Calculated properties

Formula; Space group; System; Method; Result; observed
Mo3MnFe2NH2; Fd-3m, #227; -; r2SCAN; "mass density 8.54 g/cm3; energy relative to the most stable decomposition products 143 meV atom⁻¹; cohesive energy (E_coh) 4.37 eV per atom; D(EF) 0.54 per eV per atom"; -
InTaO2; Pm; -; r2SCAN; average volume per atom 17 A^3/atom; -
Cr2InAs3; Pmm2; -; r²SCAN+rVV10; average volume per atom 20 A^3/atom; -
V3CoNi2Si3; Amm2; double counting: fixed, bands: pbesol, kelvin: 600; PBEsol+DMFT at 600 K with a fixed double counting, paramagnetic; "DMFT gap in the paramagnetic phase 0.0 eV; mass enhancement m*/m from DFT+DMFT 1.77; linear specific-heat coefficient γ (DMFT, per f.u.) 46.1 mJ/(mol K²); largest long-lived local moment of the paramagnet along a single axis from dynamical mean-field theory 0.82 Bohr magnetons; largest equal-time local moment along one axis in DMFT 2.03 Bohr magnetons"; -
Fe5CoGaGe; P4/mmm, #123; -; r²SCAN with spin-orbit coupling in second variation; orbital moment mL of the most magnetic atom calculated with r²SCAN 0.049 Bohr magnetons; -
YAu3O6; C2/c, #15; -; r²SCAN+rVV10; heat of formation -1.2 eV per atom; -
K2CaCdSb2; Pmc21; -; r²SCAN+rVV10; average volume per atom 31 A^3/atom; -
CaI2; P42/mnm, #136; -; HSE06; calculated smallest valence-to-conduction band separation at the same k-point 4.46 eV; -
Sr2Y2Se5; Pbam; -; r2SCAN; heat of formation -2.3 eV per atom; -
Au2S; Pn-3m, #224; no spin; r²SCAN+rVV10; "mass density 9.78 g/cm3; cohesive energy (E_coh) 3.60 eV per atom"; Au2S (cubic, Pn-3m): density = 11 g/cm³ (298 K)
Ru6W4O27; C2/m, #12; -; r²SCAN+U; heat of formation -1.4 eV per atom; -
In2VAsSe6; Imma; -; r²SCAN+rVV10; heat of formation -0.6 eV per atom; -